We ran r2SCAN meta-GGA on hafnium on the titanium site in Ti2NbTa2C5 [R-3m] (1 of 8 replaced) and found that its energy of substitution is 0.01 eV.
We ran r2SCAN meta-GGA on a neutral Ba vacancy (20-fold site) in Ba3Au2In7 [C2/m] (36-atom cell) and found that its D(E) averaged from about 0.4 eV below to about 0.4 eV above EF is 0.457 states/eV per atom.
When a (100)-oriented surface of Sc4GeS3 [I4/mmm] (5.2 Å thick layer) is calculated with DFT (PBEsol) (remark: doubtful), the D(E) averaged from about 0.2 eV below to about 0.2 eV above EF is 0.448 states/eV per atom.
We ran DFT-LDA on platinum on the zinc site in sphalerite ZnTe (1 of 16 replaced) (remark: doubtful: the moment doesn't fit the electron count, so bands are partly filled on this k-mesh) and found that its theoretical largest Eg near the Fermi energy is 0.488 eV and its theoretical highest occupied to lowest unoccupied eigenvalue gap is 0.000 eV. In the lab, undoped ZnTe (cubic, F-43m) shows a band gap of 2.26 eV (300 K).
We ran DFT-LDA on Ca4IrRh2PtSi4 [Pm] (remark: doubtful: it includes the strain energy of another functional's geometry) and found that its mixing enthalpy with respect to P21/m Ca2PtRhSi2 and P21/m Ca2IrRhSi2 is -0.605 meV atom⁻¹.
When cadmium on the silver site in AgCNS [Pnnm] (1 of 8 replaced) is calculated with r2SCAN meta-GGA, the net spin magnetic moment per cell is 1 μB and the largest single-site spin moment (m_max) is 0.207 μB.
We ran DFT (PBEsol) on antimony on the germanium site in Sc4GeTe3 [Cmmm] (1 of 4 replaced) and found that its D(E) averaged from about 0.4 eV below to about 0.4 eV above EF is 0.513 states/eV per atom.
When ZnBi2O4 [C2/m] is calculated with SevenNet-l3i5 (machine-learned potential) (remark: without LO-TO splitting), the top zone-centre optical mode is 490 cm⁻¹.
When a (010)-oriented surface of GeSiCSn [Pmm2] (13.2 Å thick layer) is calculated with BEEF-vdW, the theoretical bandgap energy is 0.00 eV.
When Pd8Al7Ir [P1] (far configuration) is calculated with HISS, the D(E) averaged from about 0.4 eV below to about 0.4 eV above EF is 0.290 states/eV per atom.
When antimony on the tellurium site (4-fold site) in Tl2Te3 [C2/m] (1 of 18 replaced) is calculated with vdW-DF2 (remark: doubtful), the energy of substitution is 0.05 eV.
When a (11-20)-oriented surface of CrRh3 [P-6m2] (5.3 Å thick layer) is calculated with r2SCAN meta-GGA, the average distance from each atom to its closest neighbor is 2.393 Å, the slab thickness d between the centres of the outermost atoms is 3.918 Å and the minimum distance between any two atoms is 2.258 Å.
When the neutral zirconium vacancy (14-fold site) in Zr6CoSe2 [P31m] (27-atom simulation cell, with respect to the elemental phases) is calculated with PET-OMat-S (machine-learned potential), the formation energy E_f is 2.07 eV.
We ran DFT (PBEsol) on a (110)-oriented surface of NiZn13 [C2/m] (12.0 Å thick layer) and found that its D(E) averaged from about 0.2 eV below to about 0.2 eV above EF is 0.274 states/eV per atom.
When Y2ScAlN4 [I-4] is calculated with DFT-LDA (remark: doubtful: it includes the strain energy of another functional's geometry), the E_f is -1.68 eV/atom.
When lithium on the cadmium site (site 1 of 7) in Cd7HgSe7Te [P3m1] (1 of 21 replaced) is calculated with PET-OMat-S (machine-learned potential), the energy of substitution is -0.48 eV.
We ran DFT (PBEsol) on a (11-20)-oriented surface of SrPtSb [P-6m2] (6.8 Å thick layer) and found that its surface energy σ is 1.01 J/m^2.
We ran PBEsol+DMFT on AgTl2CrCl6 [C2/m] and found that its largest persistent d-electron local moment in the paramagnet is 3.082 μB and its instantaneous d-shell moment (maximum over sites) is 3.246 μB.
We ran r2SCAN meta-GGA on V2Pd5 [C2/c] (remark: doubtful: it includes the strain energy of another functional's geometry) and found that its E_f is -0.22 eV/atom.
We ran DFT (PBEsol) on molybdenum on the titanium site in CaTi2O4 [Cmcm] (1 of 12 replaced) and found that its energy of substitution is 3.63 eV.
We ran HSE06 hybrid DFT on the (001) surface of V4AgTe8 [F-43m] (16.3 Å film) and found that its net magnetization is 0.54 Bohr magnetons per atom.
We ran DFT-LDA on IrPdZnSn [I-4m2] (remark: doubtful: it includes the strain energy of another functional's geometry) and found that its E_f is -0.31 eV/atom.
When a neutral I vacancy in Ca2CdI6 [P-31m] (27-atom cell, from the pure elements) is calculated with rVV10, the formation energy E_f is 3.19 eV.
When the neutral niobium vacancy (site 3 of 3) in Nb2TiC3 [C2/m] (36-atom simulation cell, with respect to the elemental phases) is calculated with DFT (PBEsol), the formation energy E_f is 5.96 eV.
When NaCl-type GaAs is calculated with DFT-LDA, the theoretical bandgap energy is 0.00 eV. Experiment gives GaAs (phase not stated) a band gap of 1.4 eV (n+ layer, rounded value).
When an ultrathin sheet of AgC4N3 [Ima2] (2-layer slab) is calculated with rVV10, the harmonic mean of the directional hole effective masses is 4.151 mₑ.
When MgRh2Si [Fm-3m] is calculated with r2SCAN meta-GGA, the volume is 13.2 Å³ per atom.
When AuZn5 [P21/m] is calculated with PET-MAD-S 1.6 (machine-learned potential) (remark: doubtful), the bulk modulus K is 89 GPa.
When oxygen on the nitrogen site (site 4 of 5) in Hf8CN5 [P1] (1 of 10 replaced) is calculated with HSEsol, the D(E) averaged from about 0.4 eV below to about 0.4 eV above EF is 0.366 states/eV per atom.
When the neutral lead vacancy in PbCd2STe2 [P3m1] (24-atom simulation cell, with respect to the elemental phases) is calculated with vdW-DF3-opt2 (remark: doubtful: it includes the strain energy of another functional's geometry), the formation energy E_f is 2.08 eV.
We ran HSE06 hybrid DFT on zirconium on the copper site in delafossite CuAlO2 [R-3m] (1 of 16 replaced) and found that its theoretical largest Eg near the Fermi energy is 1.442 eV, its theoretical highest occupied to lowest unoccupied eigenvalue gap is 1.036 eV, its net spin magnetic moment per cell is 3 μB and its largest single-site spin moment (m_max) is 0.689 μB.
When nitrogen on the carbon site (site 2 of 2) in Hf4Ti2Al3C3 [C2/c] (1 of 6 replaced) is calculated with HSE06 hybrid DFT, the D(E) averaged from about 0.4 eV below to about 0.4 eV above EF is 0.261 states/eV per atom.